Simulation summary

PbW3 (Pm-3n) ((111) plane strained biaxially by +1%) was studied in LDA, where its N(E) within ~0.2 eV of EF equals 0.551 states/eV per atom, its strain energy equals 3.053 meV per atom and its average in-plane stress (tensile positive) equals 2.881 GPa.